{"compound": "reaction Rh(acac)(cod)* → Rh(CH3C(O)CHC(CH2)O)(cod)* + H* on Rh(211) precovered with 11.2 H per nm²", "system": "1.78 nm² cell, acac: acetylacetonate, cod: 1,5-cyclooctadiene", "method": "rev-vdW-DF2", "remark": "this method missed its lab check on clean surfaces' barriers; the clean surface was searched harder than the layer; it binds differently on the clean surface", "transition-state destabilization relative to the clean surface, both energies referenced to the gas (positive = less stable) [eV]": 1.45}
{"compound": "H2O* dissociating to OH* + H* on Ru(10-15) at 2.4 Me-amd/nm²", "system": "1.69 nm² cell, Me-amd: N,N'-dimethylacetamidinate", "method": "optB88-vdW//rev-vdW-DF2", "remark": "the same calculation in rev-vdW-DF2 missed its lab check on clean surfaces' barriers; the clean surface's cell may differ in width", "transition-state destabilization relative to the clean surface, both energies referenced to the gas (positive = less stable) [eV]": 0.32}
{"compound": "reaction Ir(MeCp)(chd)* → Ir(cyclo[C(CH2)CHCHCHCH])(chd)* + H* on Ir(211) precovered with 7.7 CO per nm²", "system": "1.82 nm² cell, chd: 1,3-cyclohexadiene", "method": "rev-vdW-DF2", "remark": "this method missed its lab check on clean surfaces' barriers; it binds differently on the clean surface", "transition-state destabilization relative to the clean surface, both energies referenced to the gas (positive = less stable) [eV]": 2.25}
{"compound": "loss of one H atom from adsorbed CH3OH to the Mo(110) surface, leaving CH2OH* and H*, at a (CH3)3CN precoverage of 2.9 per nm²", "system": "lateral cell area: 1.75 nm²", "method": "optB88-vdW//rev-vdW-DF2", "remark": "the same calculation in rev-vdW-DF2 missed its lab check on clean surfaces' barriers; the clean surface's cell may differ in width", "transition-state destabilization relative to the clean surface, both energies referenced to the gas (positive = less stable) [eV]": 0.45}